DFT results

Within r2SCAN+rVV10, an O atom (in a molecule with no bond to the surface; bonded to H and P; donating an H bond to O; one of 2 alike) of intact adsorbed BuPO3H2 on amorphous SiO2 with 4.1 Si-CH3 groups/nm² (coverage 0.69 per nm²) (remark: one small patch, and a learned potential made the glass) is found to have a bond length O-H of 0.98 Å, a bond length O-P of 1.59 Å, a hydrogen-bond length from H to its acceptor (donated to O) of 1.91 Å and a height above the adsorbate-free surface's top heavy atom of -0.2 Å.
Within r2SCAN+rVV10, the reaction Si-O + HF → Si-F + H-O of one molecule with one Si-O bond in amorphous Si-O-C network in which 9% of the atoms are C and none are H (model stoichiometry Si42C10O64) (at one 1.6 Å bond picked as typical, with the attacked Si bonded to 3 O and 1 C, and the leaving O to 2 Si at an angle of 131° to the bond) (remark: the glass is a bond-switching model; the attacked bond doesn't fully break) is found to have a calculated gap of the cell at Γ (in the product) of 4.86 eV.
Within harmonic transition-state theory on rev-vdW-DF2, the reaction Ru(CH2CHCH2)2(cod)* → Ru(CH2CHCH2)(CH2CHCH)(cod)* + H* on Ru(0001) (cod: 1,5-cyclooctadiene) (remark: this method missed its lab check on barriers; it probably has a faster way to split) is found to have a log10 of the forward rate constant in s⁻¹ (200 °C) of 11.8, a log10 of the forward rate constant in s⁻¹ (300 °C) of 12.0, a log10 of the forward rate constant in s⁻¹ (400 °C) of 12.2, a log10 of the backward rate constant in s⁻¹ (300 °C, per site at unit coverages) of -12.9 and a log10 of the reaction probability per collision from the gas (300 °C) of 0.0.
Within transition-state theory on r2SCAN+rVV10, the reaction WCl5 → WCl4* + Cl* at a full inhibitor layer of (dimethylamino)trimethylsilane (bound by SiMe3(NMe2) → SiC5H14N* + ½ H2; 2.0 per nm²) on bare (110) face of tungsten (1.48 nm² cell, gas at 10 Pa) (remark: not checked against measurements; from a constrained structure, not a true saddle; the inhibitors move aside, over an unknown barrier; with estimated vibrations) is found to have a Arrhenius activation energy of the reaction from the adsorbed state (400 °C) of 0.50 eV, a log10 of the prefactor of the reaction from the adsorbed state in s⁻¹ (400 °C) of 13.2, a log10 of the rate constant of the reaction from the adsorbed state in s⁻¹ (400 °C) of 9.5 and a log10 of the forward rate per site in s⁻¹, ignoring the reverse reaction (400 °C) of 4.0.
An ordered monolayer of the phosphonic acid C18H39O3P (R-PO(OH)2 → RPO3H* + H*, R = octadecyl, H* on a surface anion) on (-111) face of bare monoclinic HfO2 was studied in BEEF-vdW on rev-vdW-DF2 geometries (remark: not checked against measurements; a small difference, which magnifies errors; at one density or more, a proton has passed between the heads, so the equation gives their average form; at one density or more, protons moved, so the layer isn't quite the equation's product), where its reaction energy per added molecule (on going from 2.29 to 4.58 per nm², negative if favourable) equals -1.6 eV.
The etch step *Ga + *OH + HF(g) + H2O(g) → *Ga-F + H2O(g) + H2O(g) (HF turning OH into H2O, with H2O as the proton's relay) on GaAs(110), with one OH on each top Ga and one H on each top As (1.35 nm² cell) was studied in transition-state theory on r2SCAN+rVV10 (remark: not checked against measurements; the products lie above the transition state; the surface is metastable, as it has a lower form), where its log10 of the rate constant of crossing the barrier in s⁻¹ (from the adsorbed state, 25 °C) equals 10.2, its log10 of the rate constant of crossing the barrier in s⁻¹ (from the adsorbed state, 250 °C) equals 11.0 and its log10 of the rate constant of crossing the barrier in s⁻¹ (from the adsorbed state, 600 °C) equals 11.4.
vacancy-compensated Ga-doped ZrO2 (monoclinic, P21/c) with 6.25% Ga on cation sites and 1.56% vacancies on O sites (clamped to the polar phase's (001) plane at -2% biaxial strain, in its own lowest orientation, one quasi-random Zr30Ga2O63 cell) was studied in r2SCAN+rVV10, where its mean Bader charge of Ga equals 2.00 e, its mean Bader charge of Zr equals 2.67 e and its mean Bader charge of O equals -1.34 e.
Within DFT (r2SCAN), a substitutional Zn impurity at the Ga site (Zn_Ga) in GaAl7N8 (gallium aluminum nitride) (Cm) (an ordered alloy) is found to have a Bader charge of the Zn atom (defect charge -1) of 1.09 e.
the gas-phase reaction Hf(CH3O)(MeCp)2(CH3) + C6H5OH → Hf(OC6H5)(CH3O)(MeCp)2 + CH4 (second reactant: a molecular model of a phenolic hydroxyl; surface modeled: an oxidised carbon mask, or a resist) was studied in PBE0-D3(BJ)//ωB97X-D3(BJ) (remark: not checked against measurements), where its reaction enthalpy at 298 K equals -172.5 kJ/mol.
Within PBE0-D3(BJ)/SMD//B3LYP-D4 with 12 explicit outer waters, the complex formation equilibrium C3H4N2 + [Ni(C3H4N2)(H2O)5]²⁺ ⇌ [Ni(C3H4N2)2(H2O)4]²⁺ + H2O in aqueous medium (ligand, in any protonation state: pyrazole) (remark: the same calculation in ωB97M-V/SMD missed its lab check; the method's mean absolute error on like measurements is 2.2 log units) is found to have a log10 of the binding constant at 25 °C of 2.3.
Within PBEsol on rescaled r2SCAN geometries, a freestanding 1.1 nm (111) film of Rh (rhodium) (Fm-3m) (5 atomic layers, with 8 Cl atoms/nm² adsorbed in an ordered layer on the top face) (remark: this method missed its lab check on elements' work functions) is found to have a work function (mean of the top and bottom faces) of 5.11 eV.
The reaction Al* + BBr3(g) → [1 B in Al's place]* + AlBr3(g) at a top Al atom (originally bonded to 3 O) on bare amorphous Al2O3 surface (1.11 nm² cell) was studied in RPBE//r2SCAN+rVV10 (remark: not checked against measurements; one patch of a glass that a learned potential made), where its reaction energy of the conversion equals -1.85 eV.
Within r2SCAN+rVV10, a gain peak (mostly the antisymmetric stretch of H bonded to two Si) in the infrared difference spectrum (after less before, reacting groups only, field normal to the surface, 20 cm-1 line width) of the step H* + H* → H2(g) (with both atoms from the first of two neighbouring top atoms that aren't dimerised (SiH-H and SiH-H); each site atom also has an outer H) on H-covered Ge(001)-2×1, with its top layer of Si (2.6 nm² cell) (remark: the product may have lower forms) is found to have a harmonic wavenumber of 1618 cm-1.
Interstitial Cu in bixbyite In2O3 (Ia-3) (charge +1, no free-carrier scattering, 1e20 defects/cm³) was studied in HSE06 (partly with r2SCAN force constants) + T-matrix and Boltzmann transport (remark: the same calculation in r2SCAN missed its lab check on dopants that give free carriers; the defect's scattering is probably a little low), where its lattice thermal conductivity at 300 K (with only the defect's force-constant change, as if it had no mass) equals 8.16 W/(m K).
the gas-phase dissociative ionization e⁻ + IrCp(CNMe) → IrCp + CNMe⁺ + 2 e⁻ (CNMe: methyl isocyanide) was studied in r2SCAN-D4//ωB97X-D3(BJ) (remark: not checked against measurements; a ground state's spin is unsure), where its thermochemical threshold energy at 0 K equals 14.30 eV.
Within hybrid DFT (HSE06), an O vacancy with added N near the interface of amorphous Al2O3 on bixbyite In2O3(001) (0.0 Å into the bixbyite In2O3 from interface 1) (remark: one site in one model; this method missed its lab check) is found to have an isotropic N-14 hyperfine coupling of the atom with the most spin (charge state 0) of 29.4 MHz.
Within HSE06 on r2SCAN+rVV10 geometries, a free-standing (110) slab of polar orthorhombic (Pca21) ZrO2 with 8 cation layers (polar axis c, with 1 × (O added as a peroxide) on each face per 37 Å² cell) (remark: not checked against measurements; the k-mesh can miss a band edge) is found to have an ionisation energy (mean of both faces) of 6.94 eV, an electron affinity (mean of both faces) of 2.05 eV and a calculated band gap (counting any surface states) of 4.89 eV.
gaseous WH2Cl2⁺ (cation of: dichlorodihydridotungsten) was studied in ωB97M-V//ωB97X-D3(BJ), where its ground-state spin multiplicity equals 2.
Within rev-vdW-DF2, P in place of one Ni atom in the top plane of the Ni-terminated δ-Ni2Si(100) surface (axes b < a < c) (remark: this method missed its lab check on pure metals; metastable, as the impurity lies lower away from the site) is found to have a segregation energy (from the like site 4.4 Å deep, negative if this site is favored) of -2.33 eV.
Within HSE06 on r2SCAN geometries, an O atom (bonded to 1 In, 1 Ga and 1 Zn; 2.61 Å from the defect) at interstitial H (charge -1; as a hydroxyl; nearest metals Ga at 2.4 Å, In at 2.6 Å, Zn at 2.9 Å, Ga at 3.1 Å and Ga at 3.3 Å) in amorphous In-Ga-Zn oxide (In:Ga:Zn = 1:1:2) (remark: such values missed their lab check; a learned potential made the glass; metals trap two of the electrons, and in HSE06 such forms are almost never as stable as charge +1; includes a lasting rearrangement of the glass; the sign means little, as η is near 1) is found to have a quadrupole coupling C_Q of ¹⁷O of 4.84 MHz.
Within PBEsol ΔSCF on r2SCAN+rVV10 geometries, an O atom (bonded to C, and to Si of the surface) of intact adsorbed CO2 on bare (100)-oriented silicon surface with asymmetric dimers in a primitive (2×2) pattern (coverage 0.85 per nm²) (remark: not checked against measurements) is found to have a core-level O 1s binding-energy shift (relative to O bonded to C in gaseous CO2) of -4.84 eV.
substitutional Br at a site 4.7 Å below the Al(111) surface was studied in rev-vdW-DF2, where its height of Br above the clean surface's top atoms equals -4.51 Å, its displacement of Br from the lattice site equals 0.19 Å, its distance from Br to the nearest Al equals 2.93 Å, its Bader charge of Br equals -0.94 e and its largest displacement of a host atom equals 0.26 Å.
Within transition-state theory on optB88-vdW//r2SCAN+rVV10, tricarbonyl(trimethylenemethane)ruthenium adsorbed on a full inhibitor layer of 3-hexyne (bound by hexyne + H* → C6H11*; 2.8 per nm²) on Cu2O(100) surface bearing 5.6 bridging OH groups per nm², representing the native oxide of copper (1.43 nm² cell, gas at 10 Pa) (remark: not checked against measurements; with estimated vibrations) is found to have a log10 of the equilibrium fractional coverage by the intact molecule, ignoring reactions (250 °C) of -8.1.
Diffusion of the Se_Si-V_Si complex in 4H-silicon carbide (path: the lowest for long-range travel within one plane, charge +1) was studied in hybrid DFT (HSE06) (remark: a rival form or path lies close; the supercell may bias an open shell's anisotropy; not checked against measurements), where its slope of the migration barrier with tensile biaxial strain in the (001) plane equals -335 meV/%, its slope of the migration barrier with tensile strain under uniaxial stress along [100] (minimum over orientations) equals -191 meV/% and its slope of the migration barrier with tensile strain under uniaxial stress along [100] (maximum over orientations) equals -23 meV/%.